DFT results

rhombohedral SrBi2S4 in #166
functional: r2SCAN
net magnetic moment μ: 0.00 μ_B/atom

tetragonal RaAl2S4 in #97
functional: r2SCAN
net magnetic moment μ: 0.00 μ_B/atom

alpha-As2Te3 in C2/m
functional: r²SCAN+D4
net magnetic moment μ: 0.00 μ_B/atom

cubic Th4SbTe3 in #221
functional: r2SCAN
net magnetic moment μ: 0.00 μ_B/atom